Q: What does HISS give for a vacant N site near the interface of Si3N4 on both polar faces of GaN (Ga-face GaN(0001)/Si3N4, interface no. 1, 1.4 Å on the GaN side) (remark: one site in one model; shallow levels aren't counted; a lower state of another sort isn't counted)?
A: The stable defect charge at EF − EV = 0, with EV that of GaN is 3 e and the q(EF = E_CBM), GaN is -1 e.